Simulation summary

- MgHg2SnTe4 (I-4): LDA (remark: doubtful: it includes the strain energy of another functional's geometry) formation energy -0.21 eV per atom